Computed values

* trigonal RuCu$_{2}$Al$_{6}$ [P$\bar{3}$m1], (10$\bar{1}$1)-oriented surface, 9.9 Å film: LDA electron work function 4.27 eV
* MoReS4 [Cm], sheet, 1 layer: r2SCAN+rVV10+SOC (remark: doubtful: it includes the strain energy of another functional's geometry) formation enthalpy -0.70 eV per atom
* monoclinic AgTeSe$_{4}$ [P2/c]: PET-OMAD-S (machine-learned potential) (remark: doubtful: it relaxed to a cell whose proportions differ from the given one's by over 8%) lowest optical phonon frequency at Γ (imaginary shown as negative) 27.25 1/cm
* YSc2In2N5 [I4/mmm]: HSE theoretical E$_{gap}$ 1.68 eV
* SrCu, (11$\bar{2}$0)-oriented film, about 8 Å thick, with Au for the outermost Cu: GGA-PBEsol theoretical E$_{gap}$ 0.00 eV
* monoclinic ZnHgSeTe [C2]: PET-OMAD-S (machine-learned potential) volume 28.1 Å³/atom
* Bi4V2O11 [P-1]: PBE0 theoretical largest energy gap near the Fermi level 4.268 eV, theoretical highest occupied to lowest unoccupied eigenvalue gap 4.268 eV
* MgAg2Zn [Fm-3m], (110) surface, 11.3 Å film: WC (remark: doubtful: it includes the strain energy of another functional's geometry) specific surface energy 1.01 J/m²
* orthorhombic Sr$_{2}$CaPd$_{4}$In$_{3}$ [C222], $\mathrm{Ba_{Sr}}$ defect, 1 in 6: TM DOS within ~0.4 eV of E$_{F}$ 0.565 states/eV per atom
* tetragonal Pt$_{5}$PbSi [P4/mmm], $\mathrm{Ga_{Si}}$ defect, 1 in 4: r2SCAN+rVV10+SOC DOS within ~0.4 eV of E$_{F}$ 0.300 states/eV per atom
* Ga3BN2As2 [Cm], neutral As vacancy (next to 2 B and 2 Ga), 32-atom cell: LDA DOS within ~0.4 eV of E$_{F}$ 0.136 states/eV per atom
* triclinic Sn$_{2}$Ge$_{2}$Si$_{3}$ [P1], $\mathrm{Sb_{Si}}$ defect (site 5 of 6), 1 in 12: HSE (remark: doubtful: it includes the strain energy of another functional's geometry) substitution energy 0.85 eV
* rhombohedral Hf$_{3}$TaSb$_{4}$ [R3]: r2SCAN+SOC (remark: doubtful) mixing energy relative to HfSb and TaSb in the P213 structure -5.566 meV atom⁻¹
* SrMg2Zn9 [C2/m], neutral Zn-on-Mg antisite, 36-atom cell, from the pure elements: PET-MAD-S 1.6 (machine-learned potential) defect formation enthalpy ΔH$_{f}$ 0.78 eV
* ordered In$_{0.5}$Al$_{0.5}$Cl$_{3}$, $\mathrm{S_{Cl}}$ defect in a sheet, 1 in 24: r2SCAN+D3(BJ)-ATM (remark: doubtful) theoretical largest energy gap near the Fermi level 2.541 eV
* SnGeO3 [R-3], sheet, 1 layer: rVV10 IP 5.66 eV
* RbAu2PSe4 [I222]: HISS theoretical E$_{gap}$ 2.53 eV
* β-Ge$_{3}$N$_{4}$ [P6$_{3}$/m], $\mathrm{Re_{Ge}}$ defect, 1 in 18: MS0 theoretical largest energy gap near the Fermi level 1.751 eV, theoretical highest occupied to lowest unoccupied eigenvalue gap 0.265 eV
* orthorhombic CaIrInGa$_{2}$Al [Pmma], (001)-oriented surface, 21.3 Å film: OFR2 (remark: doubtful: it includes the strain energy of another functional's geometry) specific surface energy 1.09 J/m²
* Fe$_{2}$Al, (0001)-oriented film, about 10 Å thick ({111} on the underlying cubic axes), with Mn for the outermost Fe: r²SCAN DOS within ~0.2 eV of E$_{F}$ 0.466 states/eV per atom, spin polarisation near the Fermi level -4.28 %, largest single-site spin moment (m$_{max}$) 3.771 μ_B
* trigonal TiWN$_{2}$ [P3m1]: optB88-vdW (remark: doubtful: it includes the strain energy of another functional's geometry) formation enthalpy -0.96 eV per atom
* trigonal InGa$_{4}$BP$_{6}$ [P3m1], $\mathrm{P_{Ga}}^{0}$ defect (site 3 of 4), 48-atom cell, from the pure elements: r²SCAN defect formation enthalpy ΔH$_{f}$ 3.10 eV
* orthorhombic Ta$_{3}$W$_{2}$Mo$_{3}$ [Immm]: EAM (force field) lowest optical phonon frequency at Γ (imaginary shown as negative) 74.62 1/cm
* orthorhombic AgCuAu$_{2}$Sn$_{2}$ [Cmme], (110)-oriented surface, 10.6 Å film: r2SCAN+SOC DOS within ~0.2 eV of E$_{F}$ 0.339 states/eV per atom
* monoclinic Al$_{2}$BP$_{3}$ [Cm], $\mathrm{Al_{P}}^{0}$ defect (site 2 of 6), 72-atom cell, from the pure elements: GGA-PBEsol defect formation enthalpy ΔH$_{f}$ 2.63 eV
* tetragonal Cu$_{2}$ZnSnSe$_{4}$ [I$\bar{4}$2m], $\mathrm{Mn_{Cu}}$ defect, 1 in 8: GGA-PBEsol (remark: doubtful: the moment doesn't fit the electron count, so bands are partly filled on this k-mesh) total magnetic moment per cell 4.518 μ_B, largest single-site spin moment (m$_{max}$) 4.031 μ_B
* monoclinic Cs$_{2}$HOCl [P2$_{1}$/m]: MACE-MPA-0 (machine-learned potential) formation enthalpy -1.68 eV per atom
* cubic Cr$_{2}$Rh [Fd$\bar{3}$m], $\mathrm{Au_{Rh}}$ defect, 1 in 8: r²SCAN a 6.650 Å, average bond length at the dopant site (16 nearest neighbors) 2.806 Å, relative change in volume per atom 1.058 %
* monoclinic Ge$_{5}$Si [P2$_{1}$/m], (010)-oriented surface, 6.0 Å film, hydrogen-capped: SCAN electron affinity (EA) 3.16 eV
* orthorhombic CrMnO$_{2}$F$_{2}$ [Cmmm]: rVV10 volume 10.9 Å³/atom
* hexagonal BaMo$_{6}$Te$_{6}$ [P$\bar{6}$], $\mathrm{In_{Mo}}$ defect (site 1 of 2), 1 in 12: r²SCAN theoretical largest energy gap near the Fermi level 0.517 eV
* orthorhombic Sc$_{6}$Au$_{5}$Ga [Cmmm], (010)-oriented surface, 7.1 Å film: vdW-DF3-opt1 (remark: doubtful) DOS within ~0.2 eV of E$_{F}$ 0.919 states/eV per atom